First-principles data

Q: What does DFT-r2SCAN give for the molybdenum cobalt boride MoCoB [Pnma]?
A: The plasmonic quality factor −ε1/ε2 at 450 nm is 0.00, the reflectance at 450 nm is 55 % and the polarization contrast in reflectance at 450 nm is 8 points.